With DFT (r2SCAN), we obtain for monoclinic ZrTiAu6 (space group C2/m) a size of the Ti NMR quadrupolar coupling CQ of 23.0 MHz and a highest Ti NQR frequency of 4.92 MHz.

Calculations on monoclinic Ba2Ti6O11N2 (space group Cm) with DFT (r2SCAN) yield an elastic constant C44 of 91.7 GPa, an elastic constant C55 of 54.1 GPa, an elastic constant C66 of 84.2 GPa, an elastic constant C15 of 0.2 GPa, an elastic constant C25 of 3.2 GPa and an elastic constant C35 of 9.9 GPa.